GGA-PBEsol predicts that monoclinic BaFe₂P₄O₁₄ (C2/c, monoclinic) (remark: not the ground state) has an energy of formation of -2.18 eV per atom.
DFT-LDA gives tetragonal Mg₃Rh₄Ga (P4/mmm, tetragonal) (remark: doubtful: it includes the strain energy of another functional's geometry) an energy of formation of -0.54 eV per atom.
GGA-PBEsol gives CsCdBiBr6 (P-31c) an energy of formation of -1.17 eV per atom.
r2SCAN meta-GGA predicts that trigonal Ag₂Au₂Sn (P3m1, trigonal) has an energy of formation of 0.07 eV per atom.
rev-vdW-DF2 predicts that orthorhombic Zr₂BAs (Cmcm, orthorhombic) (remark: doubtful: it includes the strain energy of another functional's geometry) has an energy of formation of -0.82 eV per atom.
PET-MAD-S 1.6 (machine-learned potential) predicts that LiYCu4 (F-43m) has an energy of formation of -0.20 eV per atom.
GGA-PBEsol predicts that tetragonal MgSc₂Fe (P4/mmm, tetragonal) has an energy of formation of -0.16 eV per atom.
r2SCAN meta-GGA predicts that orthorhombic ZrTa₃Sn₂ (Fmm2, orthorhombic) has an energy of formation of 0.09 eV per atom.
r2SCAN meta-GGA predicts that trigonal CaZnTeSO₈ (P3m1, trigonal) has an energy of formation of -1.64 eV per atom.
MACE-MPA-0 (machine-learned potential) predicts that orthorhombic Ba₄O₂TeSe (Amm2, orthorhombic) has an energy of formation of -2.20 eV per atom.
r²SCAN+rVV10 predicts that cubic Mo₃Au (Pm3̄n, cubic) has an energy of formation of 0.17 eV per atom.
GGA-PBEsol predicts that orthorhombic MnFe₅Co₆ (Cmmm, orthorhombic) (remark: doubtful) has an energy of formation of 0.04 eV per atom.
r2SCAN meta-GGA predicts that cubic In₂SnF₆ (Fm3̄m, cubic) has an energy of formation of -2.30 eV per atom.
DFT-LDA gives tetragonal PdAu₈ (I4/mmm, tetragonal) (remark: doubtful: it includes the strain energy of another functional's geometry) an energy of formation of -0.01 eV per atom.
r2SCAN meta-GGA gives orthorhombic YCrB₄ (Cmmm, orthorhombic) an energy of formation of -0.65 eV per atom.
HSE06 hybrid DFT gives cubic WZn₇ (Fm3̄m, cubic) an energy of formation of 0.09 eV per atom.